{"compound": "NiAl", "space_group": "Pm-3m", "system": "V_Al–F complex, F with 2 Al neighbors, one Ni vacates its site to form the antisite Ni_Al", "method": "r²SCAN", "remark": "not checked against measurements; the lone vacancy reconstructs, with one Ni atom moved from its own site to a site of Al", "binding energy of interstitial F to the vacancy (positive if they attract, without zero-point energy) [eV]": 1.97, "binding energy of interstitial F to the vacancy (positive if they attract, with zero-point energy) [eV]": 1.99}